Computed values

Calculations on the (1 0 0) surface plane of barium iridium oxide Ba$_{2}$IrO$_{5}$ (Pnma, #62) (outermost layer Ba (out of BaIr), subsurface 2 O, O, Ir (out of BaIr) and BaO) with r2SCAN meta-GGA yield an energy of occupied surface states above the valence band maximum of 0.51 eV and a directionally averaged tensile surface stress of 0.7 N/m.
Calculations on the (1 0 1) surface plane of RuSi$_{4}$P$_{4}$ (P1, #1) (outermost layer P, subsurface P and Si and, on the other side, outermost layer Si, subsurface P) with r2SCAN meta-GGA yield a mean E$_{surf}$ of 1.55 J m-2 and an azimuthally averaged mean surface stress (tensile > 0) of 2.1 N/m.
Calculations on krieselite (Al$_{2}$GeO$_{4}$F$_{2}$) with r2SCAN meta-GGA yield an E$_{hull}$ of 0.0 meV atom⁻¹, an atomization energy per atom of 5.73 eV per atom and a crystallographic density D$_{x}$ of 4.16 g cm⁻³.
Calculations on the (001) surface of AgPdRhO4 (Imma) (ending in 2 O over 2 Rh) with r2SCAN meta-GGA yield a WF of 5.11 eV.
With r2SCAN meta-GGA, we obtain for a fluorine–hydrogen defect pair (F$_\text{O}$–H$_\text{i}$) in alpha-quartz GeO$_{2}$ (remark: F_O–H_i(-2) has rearranged away from the named sites; the host may rearrange around F_O–H_i(-2); at or just beyond a band edge in HSE06) an ε(0/-2) − E$_{v}$ of 4.63 eV.
Calculations on a selenium monovacancy (V$_\text{Se}$) in Zr$_{2}$SeS$_{3}$ (C2/m, #12) with HSE06 hybrid DFT (remark: further charges may be stable) yield an ε(+2/+1) − E$_{v}$ of 1.29 eV, an E$_{c}$ − ε(+2/+1) of 0.05 eV, an ε(+1/0) − E$_{v}$ of 1.33 eV and a donor ionization energy (+1/0) of 0.01 eV.
With r2SCAN meta-GGA, we obtain for the (110) surface of Heusler ScCu2In (Fm-3m) (ending in ScCu2In over ScCu2In) a directionally averaged tensile surface stress of 1.7 N/m.
Calculations on the (0 0 1) surface plane of PtZn$_{2}$Al$_{6}$ intermetallic (Immm, #71) (outermost layer ZnAl$_{2}$, subsurface PtAl$_{2}$) with r2SCAN meta-GGA yield a surface formation energy of 1.24 J m-2.
Calculations on interstitial O in monoclinic AlNbO4 (C2/m) with r²SCAN with HSE06 band edges yield a number of unpaired electrons in the +1 charge state of 1, a number of unpaired electrons in the 0 charge state of 0.00, a number of unpaired electrons in the -1 charge state of 1 and a number of unpaired electrons in the -2 charge state of 0.00.
With r²SCAN+rVV10 with HSE06 band edges, we obtain for interstitial Pd in PdSeO3 (C2/m) a PL FWHM (300 K, electron capture, initial charge +1) of 0.35 eV.
With r²SCAN with HSE06 band edges, we obtain for a fluorine substitutional on oxygen (F$_\text{O}$) in CaZrGeO$_{5}$ (P-1, #2) (most favourable growth environment for this defect, position 2i, (x, y, z) = (0.28, 0.37, 0.6)) a defect formation energy with E$_{F}$ halfway between the VBM and CBM of 0.77 eV.
With r²SCAN with HSE06 band edges, we obtain for F on O's site in PbAs2O6 (P-31m) a zero-phonon line (ZPL) for hole capture at q = -1 of 2.50 eV, a d$_{FC}$ (hole capture, initial charge state -1) of 1.46 eV, a mean energy of the phonons coupled to hole capture by a centre of charge -1 of 54 meV, a HR factor S, lower limit (h⁺ capture, charge state -1) of 27.1, a classical barrier ΔE$_{b}$ for non-radiative hole capture in the -1 charge state of 0.19 eV and a PL peak position for radiative hole capture by the -1 charge state of 1.04 eV.
With r2SCAN meta-GGA, we obtain for the (1 0 1) surface plane of plutonium cobalt silicide PuCo$_{2}$Si$_{2}$ (I4/mmm, #139) (outermost layer a half layer of Pu, subsurface Co) a local magnetic moment of the topmost Pu atoms of 4.84 μB.
With r2SCAN meta-GGA, we obtain for the (001) surface of Sc4AsS3 (I4/mmm) (ending in Sc2AsS over Sc2S2) a WF of 3.39 eV.
Calculations on a boron substitutional on carbon (B$_\text{C}$) in 2H-SiC (P6$_{3}$mc, #186) with r²SCAN with HSE06 band edges yield a PL FWHM (300 K, electron capture, initial charge 0) of 0.35 eV.
Calculations on an aluminum–carbon defect pair (Al$_\text{B}$–C$_\text{N}$) in h-BN with PBE0 yield an ε(+1/0) − E$_{v}$ of 1.21 eV and an acceptor ionization energy (0/-1) of 2.94 eV.